Calculated properties

## Cs3Ca2PbF9 in P-3m1
r²SCAN results
effective mass of electrons in the (001) plane: 1.3 m_0
conduction-band effective mass along c: 0.95 m_0

## C8H12N2O6 in #4
r²SCAN+rVV10 shifted to the HSE06 gap results
long-wavelength refractive index: 1.61
ε∞: 2.59
refractive index at 589 nm: 1.63
birefringence Δn at long wavelengths: 0.175
589 nm birefringence: 0.185
Abbe number: 51

## Ca2Lu2Sn2O in I4/mmm
r²SCAN results
worst-axis ρ0λ: 292 ×10⁻¹⁶ Ω m²

## Ba2OAtF in #12
r²SCAN+rVV10 results
calculated minimum direct energy gap: 3.46 eV
bandgap calculated with spin–orbit coupling (SOC): 2.99 eV
calculated direct gap Eg,dir with spin-orbit coupling included: 3.00 eV